We ran r²SCAN on Y<sub>2</sub>Co<sub>2</sub>In [C2/c, #15] and found that its magnetization M is 0.00 Bohr magnetons per atom. When AgV<sub>6</sub>O<sub>15</sub> [Cm, #8] is calculated with r²SCAN+U, the magnetization M is 0.05 Bohr magnetons per atom.